According to DFT (LDA), CInNZr3 (P-3m1) has a density of states within about 0.4 eV of the Fermi energy of 0.380 states/eV per atom.
At the optPBE-vdW level, neutral antisite Si on the C sublattice (SiC) (site 4 of 8) in C8Si5W3 (Cm) (32 atoms per supercell, pure elements as reference) (remark: doubtful: it includes the strain energy of another functional's geometry) shows a defect formation enthalpy ΔH_f of 2.6 eV.